DFT results

With HSE06 on r²SCAN geometries, we obtain for an In atom (neighbours O at 2.09, 2.12, 2.22 and 2.32 Å; H at 2.13 Å; nearest metal Zn at 3.00 Å; 2.13 Å from the defect) with the most spin in its sphere at an O vacancy holding one H (charge 0; as H on metal; the missing O was bonded to 1 In and 2 Ga; nearest metals Ga at 1.7 Å, In at 2.3 Å, Ga at 2.5 Å, Ga at 3.5 Å and Zn at 3.6 Å) in underdense amorphous InGaZnO$_{4}$ of density 5.53 g/cm³ (remark: a learned potential made the glass; it may ionize in a larger cell; this form is never the stable one in HSE06) a net s spin on the atom (in its PAW sphere) of 0.131 electrons, a net p spin on the atom (in its PAW sphere) of 0.062 electrons and a net d spin on the atom (in its PAW sphere) of 0.009 electrons.
Calculations on a Ga atom (neighbours O at 1.87, 1.89, 1.89, 1.91 and 2.16 Å; nearest metal Ga at 2.80 Å; 4.59 Å from the defect) at an O vacancy (charge +1; the missing O was bonded to 3 Ga; nearest metals Ga at 1.7 Å, Ga at 2.3 Å, Ga at 3.1 Å, Ga at 3.3 Å and Ga at 3.6 Å) in a-Ga$_{2}$O$_{3}$ with DFT-r2SCAN (remark: a learned potential made the glass; this form is never the stable one in HSE06) yield a net s spin on the atom (in its PAW sphere) of 0.002 electrons, a net p spin on the atom (in its PAW sphere) of 0.002 electrons and a net d spin on the atom (in its PAW sphere) of 0.001 electrons.
With LAK on r²SCAN geometries, we obtain for a Zn atom (neighbours O at 1.88, 1.94, 1.97 and 2.01 Å; nearest metal Ga at 2.98 Å; 5.96 Å from the defect) at an O vacancy holding one H (charge 0; as H on metal; the missing O was bonded to 4 Zn; nearest metals Zn at 1.7 Å, Zn at 2.0 Å, Zn at 2.3 Å, Zn at 2.7 Å and Zn at 3.2 Å) in gallium zinc oxide (amorphous, 1 Ga per 2 Zn) (remark: a learned potential made the glass; it may ionize in a larger cell; this form is never the stable one in HSE06) a net s spin on the atom (in its PAW sphere) of 0.003 electrons, a net p spin on the atom (in its PAW sphere) of 0.004 electrons and a net d spin on the atom (in its PAW sphere) of 0.003 electrons.
Calculations on a Zn atom (neighbours O at 1.98, 2.01, 2.08 and 2.14 Å; nearest metal Ga at 2.91 Å; 2.14 Å from the defect) at an O vacancy (charge +1; the missing O was bonded to 2 Ga and 1 Zn; nearest metals Ga at 1.8 Å, Zn at 2.1 Å, Ga at 2.6 Å, Zn at 3.2 Å and Ga at 3.5 Å) in gallium zinc oxide (amorphous, 1 Ga per 1 Zn) with DFT-r2SCAN (remark: a learned potential made the glass; this form is never the stable one in HSE06) yield a net s spin on the atom (in its PAW sphere) of 0.012 electrons, a net p spin on the atom (in its PAW sphere) of 0.013 electrons and a net d spin on the atom (in its PAW sphere) of 0.010 electrons.